clean Si-Co-Si trilayer-terminated CoSi$_{2}$(111) with adsorbed ZrCl$_{4}$, coverage 0.91 per nm², intact / rev-vdW-DF2 (remark: at best metastable, as a reacted form is lower in r2SCAN+rVV10) / shortest bond length between an Zr atom of the adsorbate and an Co atom of the surface 2.63 Å